gaseous HfO, name: hafnium monoxide
functional: ωB97X-D3(BJ)
net atomic charge of hafnium in the Hirshfeld scheme: 0.47 e
net atomic charge of oxygen in the Hirshfeld scheme: -0.47 e